DFT results

At the HSE06-D3(BJ)//r2SCAN+rVV10 level, the reaction H2O(g) → OH* + H* (dissociative adsorption) at the two atoms of the upper terrace's last dimer (bare Si and bare Si) on Si(001)-(2×1):H surface with SB steps of the rebonded type, bare only at the reaction site (4.73 nm² simulation cell) (remark: r2SCAN+rVV10 missed its lab check on barriers) shows a surface reaction barrier from the adsorbed reactant, E_act of 0.22 eV, an energy of the transition state above the separated reactants of -0.40 eV and a backward reaction barrier of 2.16 eV.
At the HSE06-D3(BJ)//r2SCAN+rVV10 level, the etch step (*O)3SiF + CF4(g) → (*O)2SiF2 + *OCF3 (CF4 breaking the Si-O back bond) on single-silanol-terminated (101) surface of α-cristobalite SiO2 with a hydroxyl density of 4.9 nm⁻² (lateral cell size: 1.63 nm²) (remark: r2SCAN+rVV10 missed its lab check on barriers) shows an E(TS) − E(adsorbed reactants) of 3.71 eV, a ΔE_TS vs. isolated reactants of 3.56 eV, a ΔE‡_rev of 3.03 eV and an overall reaction barrier, taken as the greatest climb from any state to one after it of 3.71 eV.